At the PBEsol level, Hf3RuCN3 (Pm-3m) shows a lowest zone-center optical phonon frequency (negative if imaginary) of -121.0 cm-1.
According to EAM (force field), hcp Ru (P63/mmc) (+3% uniaxial strain along [11-20], other dimensions held) has a lowest zone-center optical phonon frequency (negative if imaginary) of 173.0 cm-1.